MgRh5 [P-62m] by DFT (PBEsol) -> lowest optical phonon frequency at Γ (imaginary shown as negative) 135.0 cm^-1, phonon-limited in-plane resistivity ρab at 300 K 33.04 μΩ-cm, e-ph resistivity at 300 K (I ∥ c) 26.27 μΩ-cm, electron-phonon coupling constant λ 0.246, conduction-electron mean free path at 300 K 4.953 nm
LiAuH2 [R-3m], [11-20] axis strained uniaxially by -3% by vdW-DF2 -> lowest optical phonon frequency at Γ (imaginary shown as negative) 136.7 cm^-1
MgLaNi2P2 [P-3m1], ε_biax = -0.5% in the (11-20) plane by DFT (r2SCAN) -> lowest optical phonon frequency at Γ (imaginary shown as negative) 113.9 cm^-1
L12 Pt3Ag [Pm-3m] by PET-OMat-S (machine-learned potential) -> lowest optical phonon frequency at Γ (imaginary shown as negative) 109.8 cm^-1
NaLiSrSiO4 [I-4], -1% biaxial strain in the (001) plane by DFT (PBEsol) -> lowest optical phonon frequency at Γ (imaginary shown as negative) 142.7 cm^-1, ε∞ (isotropic average) 3.027, directionally averaged long-wavelength refractive index 1.740, Δn (ne − no) 0.025
LaSc3 [Cmmm] by DFT (PBEsol) -> lowest optical phonon frequency at Γ (imaginary shown as negative) 74.62 cm^-1, electron-phonon coupling constant λ 0.655, conduction-electron mean free path at 300 K 2.122 nm
ZrIr2Zn [P4/mmm], +1.5% biaxial strain in the (110) plane, other dimensions held by DFT (r2SCAN) -> lowest optical phonon frequency at Γ (imaginary shown as negative) 111.0 cm^-1
CaGeF6 [Fm-3m] by SevenNet-0 (machine-learned potential) -> lowest optical phonon frequency at Γ (imaginary shown as negative) -52.18 cm^-1
H3SBr [R3m], [1-100] axis strained by +3%, remaining dimensions unchanged by BEEF-vdW (remark: doubtful: it relaxed to a cell whose proportions differ from the given one's by over 8%) -> lowest optical phonon frequency at Γ (imaginary shown as negative) 79.88 cm^-1
Ga3B2P5 [R3m] by PET-OMat-S (machine-learned potential) -> lowest optical phonon frequency at Γ (imaginary shown as negative) 64.05 cm^-1, mean κ_lat (T = 300 K) 26.76 W/mK, lattice thermal conductivity perpendicular to the c axis at 300 K 30.00 W/mK, κph ∥ c at 300 K 20.27 W/mK, average κL at 300 K (isotopically pure) 28.08 W/mK
In3Ga2P4As [Imm2], ε_biax = -0.5% in the (001) plane by SevenNet-0 (machine-learned potential) -> lowest optical phonon frequency at Γ (imaginary shown as negative) 47.77 cm^-1
BaMgCu2 [R3m] by DFT (PBEsol) -> lowest optical phonon frequency at Γ (imaginary shown as negative) 62.01 cm^-1, phonon-limited in-plane resistivity ρab at 300 K 19.95 μΩ-cm, e-ph resistivity at 300 K (I ∥ c) 41.16 μΩ-cm, electron-phonon coupling constant λ 0.378, conduction-electron mean free path at 300 K 7.553 nm
Ti5Cr [Cmmm] by DFT (r2SCAN) -> lowest optical phonon frequency at Γ (imaginary shown as negative) -30.58 cm^-1
VCr3B2 [Fmm2], [001] axis strained by +1.6%, remaining dimensions unchanged by PET-OMat-S (machine-learned potential) -> lowest optical phonon frequency at Γ (imaginary shown as negative) -169.8 cm^-1
wurtzite beryllium monosulfide, external pressure of 4.5 GPa by DFT (PBEsol) -> lowest optical phonon frequency at Γ (imaginary shown as negative) 153.4 cm^-1, mean κ_lat (T = 300 K) 204.2 W/mK, lattice thermal conductivity perpendicular to the c axis at 300 K 211.9 W/mK, κph ∥ c at 300 K 188.7 W/mK, average κL at 300 K (isotopically pure) 232.9 W/mK
Ta3Tl [P4/mmm], external pressure of 3 GPa by PET-OMat-S (machine-learned potential) -> lowest optical phonon frequency at Γ (imaginary shown as negative) 110.4 cm^-1
BaOsO3 [Pm-3m], at 8 GPa by hybrid DFT (HSE06) -> lowest optical phonon frequency at Γ (imaginary shown as negative) 136.9 cm^-1
Cs2KMoBrF5 [I4mm], ε_biax = +3% in the (001) plane by CHGNet 0.3.0+D3(BJ) (machine-learned potential) -> lowest optical phonon frequency at Γ (imaginary shown as negative) 21.24 cm^-1
Ti2TaCu3 [Pmmm] by hybrid DFT (HSE06) (remark: doubtful: it relaxed to a cell whose proportions differ from the given one's by over 8%) -> lowest optical phonon frequency at Γ (imaginary shown as negative) 62.97 cm^-1
Zn2Cd3SSe4 [Imm2] by DFT (r2SCAN) -> lowest optical phonon frequency at Γ (imaginary shown as negative) 37.50 cm^-1, ε∞ (isotropic average) 6.309, directionally averaged long-wavelength refractive index 2.512
YScGa2N4 [P4mm] by MACE-MPA-0 (machine-learned potential) -> lowest optical phonon frequency at Γ (imaginary shown as negative) -264.8 cm^-1
LaRu2SiAs [I4mm], ε_biax = -0.5% in the (001) plane by DFT (PBEsol) -> lowest optical phonon frequency at Γ (imaginary shown as negative) 120.4 cm^-1
In2SnPb [I-4m2], [010] axis strained uniaxially by +2% by hybrid DFT (HSE06) -> lowest optical phonon frequency at Γ (imaginary shown as negative) 56.83 cm^-1
orthorhombic barium silicide, [010] axis strained uniaxially by -1% by DFT (r2SCAN) -> lowest optical phonon frequency at Γ (imaginary shown as negative) 54.67 cm^-1
Pd5Sn [C2/m], ε_biax = -1.5% in the (010) plane by DFT (r2SCAN) -> lowest optical phonon frequency at Γ (imaginary shown as negative) 95.23 cm^-1
K2NiF4-type dibarium stannate, ε_biax = +0.8% in the (001) plane by DFT (PBEsol) -> lowest optical phonon frequency at Γ (imaginary shown as negative) 84.01 cm^-1, ε∞ (isotropic average) 4.404, directionally averaged long-wavelength refractive index 2.099, Δn (ne − no) 0.038
AgHg2GaS4 [I-42m], ε_biax = -1% in the (001) plane by PET-OMat-S (machine-learned potential) -> lowest optical phonon frequency at Γ (imaginary shown as negative) 28.87 cm^-1
Zr2RuSi2 [Immm], [001] axis strained uniaxially by +0.5% by DFT (PBEsol) -> lowest optical phonon frequency at Γ (imaginary shown as negative) 146.7 cm^-1
LaHBrI [R3m], external pressure of 1 GPa by SevenNet-l3i5+D3(BJ) (machine-learned potential) -> lowest optical phonon frequency at Γ (imaginary shown as negative) 72.26 cm^-1
BaSiN2 [I-42d] by PBEsol+U -> lowest optical phonon frequency at Γ (imaginary shown as negative) 83.58 cm^-1
Pb5Se7 [C2/m] by SevenNet-l3i5 (machine-learned potential) -> lowest optical phonon frequency at Γ (imaginary shown as negative) -135.9 cm^-1
monoclinic indium orthotantalate, ε_biax = -0.5% in the (001) plane by hybrid DFT (HSE06) -> lowest optical phonon frequency at Γ (imaginary shown as negative) 110.2 cm^-1